Computed values

We ran r²SCAN+rVV10 on a single Ne atom on a freestanding 1H-MoS2 monolayer with one S vacancy in the top surface (remark: r2SCAN+rVV10 missed its lab check on the few such cases measured) and found that its energy relative to the free gas (at the transition state for passing through) is 8.12 eV, its adsorption energy (in its physisorption well on the upper side, negative if bound) is -0.087 eV and its barrier to pass through the sheet from its physisorption well on the upper side is 8.21 eV.

We ran HSE06-D3(BJ) on r²SCAN+rVV10 geometries on a single Ar atom interacting with a perfect free-standing graphene monolayer (remark: r2SCAN+rVV10 missed its lab check on the few such cases measured; bonds of the sheet break open; partly strain, at r2SCAN+rVV10's lattice constant) and found that its energy relative to the free gas (at the transition state for passing through) is 19.61 eV and its barrier to pass through the sheet from its physisorption well is 19.71 eV.

We ran RPBE-D3(0) on r²SCAN+rVV10 geometries on one CO2 molecule on suspended single-layer h-BN with a tetravacancy (one N plus its three neighbors) whose 6 edge atoms are substituted with O (remark: r2SCAN+rVV10 missed its lab check on the few such cases measured; partly strain, at r2SCAN+rVV10's lattice constant) and found that its energy relative to the free gas (at the transition state for passing through) is 0.65 eV, its barrier to pass through the sheet from its physisorption well is 0.84 eV and its barrier from its well within the opening to the highest point of its way through is 0.25 eV.

When a single H2 molecule on freestanding graphene with a pore formed by removing one six-carbon ring and substituting O for the 6 edge atoms is calculated with RPBE-D3(0) on r²SCAN+rVV10 geometries (remark: r2SCAN+rVV10 missed its lab check on the few such cases measured; partly strain, at r2SCAN+rVV10's lattice constant), the energy relative to the free gas (at the transition state for passing through) is 0.030 eV and the barrier to pass through the sheet from its physisorption well is 0.105 eV.

When one Ne atom on free-standing pristine monolayer 1H-MoSe2 is calculated with r²SCAN+rVV10 (remark: r2SCAN+rVV10 missed its lab check on the few such cases measured), the energy relative to the free gas (at the transition state for passing through) is 6.87 eV, the adsorption energy (in its physisorption well, negative if bound) is -0.051 eV, the energy relative to the free gas (in its well within the opening) is 6.63 eV, the barrier to pass through the sheet from its physisorption well is 6.92 eV and the barrier from its well within the opening to the highest point of its way through is 0.236 eV.

We ran RPBE-D3(0) on r²SCAN+rVV10 geometries on one Kr atom on free-standing monolayer h-BN with a ten-atom hole (two fused rings) whose 8 rim atoms each carry one H (the relaxed defect's two sides differ, and one is called the upper) (remark: r2SCAN+rVV10 missed its lab check on the few such cases measured; partly strain, at r2SCAN+rVV10's lattice constant) and found that its energy relative to the free gas (at the transition state for passing through) is 0.10 eV and its barrier to pass through the sheet from its physisorption well on the upper side is 0.23 eV.

We ran rev-vdW-DF2 on r²SCAN+rVV10 geometries on a single He atom interacting with a perfect free-standing graphene monolayer (remark: r2SCAN+rVV10 missed its lab check on the few such cases measured; partly strain, at r2SCAN+rVV10's lattice constant) and found that its energy relative to the free gas (at the transition state for passing through) is 10.26 eV and its barrier to pass through the sheet from its physisorption well is 10.28 eV.

We ran HSE06-D3(BJ) on r²SCAN+rVV10 geometries on one HF molecule on free-standing monolayer 1H-WSe2 with two Se vacancies, one in each face and as close as they can be (remark: r2SCAN+rVV10 missed its lab check on the few such cases measured; one such state, which may not be the lowest) and found that its energy relative to the free gas (dissociated and chemisorbed) is -0.66 eV.

When one H2 molecule on free-standing monolayer 1H-MoS2 with two S vacancies, one in each face and as close as they can be is calculated with rev-vdW-DF2 on r²SCAN+rVV10 geometries (remark: r2SCAN+rVV10 missed its lab check on the few such cases measured; one such state, which may not be the lowest), the energy relative to the free gas (dissociated and chemisorbed) is -0.61 eV.

When one H2 molecule on free-standing monolayer 1H-WS2 with one S vacancy in the upper face is calculated with RPBE-D3(0) on r²SCAN+rVV10 geometries (remark: r2SCAN+rVV10 missed its lab check on the few such cases measured; one such state, which may not be the lowest), the energy relative to the free gas (dissociated and chemisorbed) is -0.27 eV.

When one Ne atom on free-standing graphene with a divacancy is calculated with r²SCAN+rVV10 (remark: r2SCAN+rVV10 missed its lab check on the few such cases measured), the energy relative to the free gas (at the transition state for passing through) is 5.75 eV, the adsorption energy (in its physisorption well, negative if bound) is -0.065 eV and the barrier to pass through the sheet from its physisorption well is 5.81 eV.

When one Xe atom on free-standing monolayer h-BN with a six-atom hole (one ring) whose 6 rim atoms each carry one H is calculated with r²SCAN+rVV10 (remark: r2SCAN+rVV10 missed its lab check on the few such cases measured), the energy relative to the free gas (at the transition state for passing through) is 2.87 eV, the adsorption energy (in its physisorption well, negative if bound) is -0.170 eV and the barrier to pass through the sheet from its physisorption well is 3.04 eV.